First-principles data

otherwise Cl-terminated Si(001)-(2×1) with rebonded SB steps, reaction CH3* + H* → CH4(g) (recombinative desorption) at two neighbouring rebonded atoms at a step's foot (Si-CH3 and Si-H), cell cross-section 4.73 nm² parallel to the surface
functional: transition-state theory on HSE06-D3(BJ)//r2SCAN+rVV10 with a CCSD(T) cluster correction
remark: r2SCAN+rVV10 missed its lab check on barriers; a state with two lone dangling bonds may have a lower, spin-polarized form
log10 k (k in s⁻¹) at 400 °C: -10.8
log10 k (k in s⁻¹) at 600 °C: -5.2
log10 k (k in s⁻¹) at 800 °C: -1.8
log10 k (k in s⁻¹) at 1000 °C: 0.6